Simulation summary

| Compound | Space group | Theory | Remark | Calculated electronic band gap [eV] | experimental value |
|---|---|---|---|---|---|
| ZrAg$_2$TeO$_6$ | R-3, no. 148 | DD-r²SCANH with spin-orbit coupling | - | 4.26 | - |
| OsV$_3$Ta$_2$ | P6$_3$/mmc, no. 194 | r2SCAN meta-GGA | - | 0.00 | - |
| Nb$_8$Ti$_8$InSb$_7$O$_{48}$ | P1, no. 1 | r²SCANh | - | 2.96 | - |
| zinc-blende ZnS | F-43m, no. 216 | HSE06 hybrid DFT | - | 3.37 | band gap = 3.54 eV (sphalerite, 298 K) |
| dolomite-type MgSnB$_2$O$_6$ | - | HSE06 hybrid DFT | - | 5.92 | - |
| beta-gallium sesquiselenide | - | r2SCAN meta-GGA | - | 1.59 | band gap = 2.04 eV (β, 77 K, indirect, electroabsorption) |
| Cu$_2$SrO$_2$ | I4$_1$/amd, no. 141 | HSE06 hybrid DFT | - | 3.12 | band gap = 3.3 eV (298 K) |
| GaZn$_3$AgS$_5$ | P1, no. 1 | r2SCAN meta-GGA | - | 2.16 | - |
| SmRb$_3$F$_6$ | P2$_1$/c, no. 14 | r2SCAN meta-GGA | 4f levels left out | 7.04 | - |
| Mg9Si5 | P63/m | HSE06 hybrid DFT | - | 0.17 | - |
| spinel Sc$_2$MgTe$_4$ | - | HSE06 hybrid DFT | - | 1.13 | - |
| Sn$_4$Cu$_4$Ca$_3$ | Immm, no. 71 | r2SCAN meta-GGA | - | 0.00 | - |